DFT results

Task: estimate the vdW-DF result for a neutral S monovacancy (site 3 of 3) in VWS3Se (space group P3m1) (24-atom cell, chemical potentials of the pure elements) (remark: doubtful: it includes the strain energy of another functional's geometry).
Answer: formation energy 1.68 eV

Q: What does DFT (PBEsol) give for the (11-20) surface of PtSeTe (space group P3m1) (7.8 Å film)?
A: The density of states within about 0.2 eV of the Fermi level is 0.667 states/eV per atom.

Q: What does DFT (PBE) give for ZrCe3O8 (space group Pm-3m)?
A: The elastic Debye temperature is 472.0 K and the hole mass (harmonic mean over directions) is 2.479 m_e.

Task: estimate the DFT (PBE) result for Al3As2Sb (space group Imm2).
Answer: computed band gap 1.14 eV

Task: estimate the DFT (PBEsol) result for the (11-20) surface of Hg4ZnSeTe4 (space group R3m) (6.7 Å film).
Answer: computed band gap 0.85 eV

Task: estimate the DFT (PBE) result for SnSiGe2 (space group R3m).
Answer: density of states within about 0.4 eV of the Fermi level 0.080 states/eV per atom

Task: estimate the optB88-vdW result for a neutral Cu monovacancy in CuMgP (space group Pnma) (24 atoms/cell).
Answer: computed gap between filled and empty levels 0.000 eV

Task: estimate the DFT (PBE) result for the (100) surface of Cu3Al4 (space group C2/m) (8.7 Å film).
Answer: mean distance to the nearest neighbour 2.588 Å, distance between the film's outermost nuclei 8.074 Å and shortest distance between two atoms 2.534 Å

Q: What does DFT (PBEsol) give for a neutral P monovacancy in a sheet of MnPS3 (30 atoms/cell) (remark: not the ground state; doubtful: the moment doesn't fit the electron count, so bands are partly filled on this k-mesh)?
A: The computed gap between filled and empty levels is 0.000 eV.

Task: estimate the r2SCAN meta-GGA result for GaInTe2 (space group P2/m).
Answer: density of states within about 0.4 eV of the Fermi level 0.417 states/eV per atom

Task: estimate the DFT (PBEsol) result for Sn4Pb6Se3STe6 (space group C2).
Answer: formation energy -0.39 eV/atom

Q: What does r2SCAN meta-GGA give for a substitutional Al impurity at the Si site (site 2 of 2) in SnSi3Ge4 (space group Pmm2) (1 out of 12)?
A: The computed widest gap near the Fermi level is 0.542 eV and the computed gap between filled and empty levels is 0.000 eV.

Task: estimate the PW91 result for a sheet of ZrSnS4 (space group P2/m) (1 layer).
Answer: electron affinity 6.36 eV

Task: estimate the DFT (PBEsol) result for Te substituting for S in galena (PbS) (space group Fm-3m) (1 in 16).
Answer: computed widest gap near the Fermi level 0.318 eV and computed gap between filled and empty levels 0.318 eV
As measured, undoped PbS (Fm-3m) has a band gap of 0.41 eV (direct).

Task: estimate the r2SCAN meta-GGA result for a substitutional F impurity at the O site (next to 2 Zr) in Zr3HfLa4O14 (space group R-3m) (1 out of 28).
Answer: net spin moment of the cell 1 μB and largest spin moment on one atom 0.086 μB

Task: estimate the DFT (PBEsol) result for GaAlAu (space group F-43m).
Answer: density of states within about 0.4 eV of the Fermi level 0.293 states/eV per atom and energy of mixing from AuAl2 and AuGa2 in the Fm-3m structure 2.230 meV/atom

Q: What does r²SCAN+D3(BJ) give for a sheet of InTe (space group P-6m2) (1 layer)?
A: The cleavage energy is 0.23 J/m2.

Task: estimate the PET-OMat-S (machine-learned potential) result for SnTiCu (space group P63mc).
Answer: volume 17.1 Å³/atom

Task: estimate the DFT (PBE) result for a (010) slab of GeSi2N4 (space group P21/m) (5.9 Å thick).
Answer: electron affinity 4.53 eV

Q: What does DFT (PBE) give for NiCoFe2 (space group Pmmm)?
A: The lattice constant a is 2.527 Å, the lattice constant b is 3.508 Å, the lattice constant c is 5.108 Å, the density is 8.408 g/cm³, the mean distance to the nearest neighbour is 2.509 Å and the shortest distance between two atoms is 2.507 Å.

Q: What does DFT (PBE) give for TaNb3 (space group Fm-3m)?
A: The volume is 18.2 Å³/atom.

Q: What does PET-MAD-S 1.6 (machine-learned potential) give for a neutral Zr vacancy in ZrTaSe2Te2 (space group P2/m) (24-atom cell, from the pure elements)?
A: The formation energy is 4.02 eV.

Q: What does r2SCAN meta-GGA give for a (111) slab of face-centered cubic Al (18.7 Å thick)?
A: The work function is 4.12 eV.
Experimentally, it has a work function of 4.3 eV (single crystal, (111) face).

Task: estimate the DFT (PBEsol) result for a (100) slab of CrB-type ScSi (7.9 Å thick).
Answer: mean distance to the nearest neighbour 2.557 Å, distance between the film's outermost nuclei 6.021 Å and shortest distance between two atoms 2.352 Å